{"compound": "Al3Ba4Si3H4", "space_group": "R3m, No. 160", "method": "r²SCAN+rVV10", "magnetic moment per atom [Bohr magnetons per atom]": 0.00}
{"compound": "TiCaN2", "space_group": "P4/nmm, No. 129", "method": "r²SCAN", "magnetic moment per atom [Bohr magnetons per atom]": 0.00}
{"compound": "Sn3Np", "space_group": "Pm-3m, No. 221", "method": "r²SCAN", "magnetic moment per atom [Bohr magnetons per atom]": 0.00}
{"compound": "BaCs2KrO2", "space_group": "R-3m, No. 166", "method": "rev-vdW-DF2", "magnetic moment per atom [Bohr magnetons per atom]": 0.00}
{"compound": "CaLaIr2P", "space_group": "C2", "method": "r²SCAN", "magnetic moment per atom [Bohr magnetons per atom]": 0.00}
{"compound": "Rh9Ba2B6", "space_group": "P6/mmm, No. 191", "method": "r²SCAN", "magnetic moment per atom [Bohr magnetons per atom]": 0.00}
{"compound": "ScAlN2", "space_group": "P63mc", "method": "HSE06", "magnetic moment per atom [Bohr magnetons per atom]": 0.00}
{"compound": "InO3H3", "space_group": "R3c, No. 161", "method": "r²SCAN", "magnetic moment per atom [Bohr magnetons per atom]": 0.00}
{"compound": "GaSc3O6", "space_group": "R-3, No. 148", "method": "PBE0", "magnetic moment per atom [Bohr magnetons per atom]": 0.00}
{"compound": "TlCdAsS3", "space_group": "Cmce", "method": "r²SCAN+rVV10", "magnetic moment per atom [Bohr magnetons per atom]": 0.00}
{"compound": "Sr5Br8Cl2", "space_group": "P4/n, No. 85", "method": "r²SCAN+rVV10", "magnetic moment per atom [Bohr magnetons per atom]": 0.00}
{"compound": "beta-ZrNCl", "method": "r²SCAN+D4", "magnetic moment per atom [Bohr magnetons per atom]": 0.00}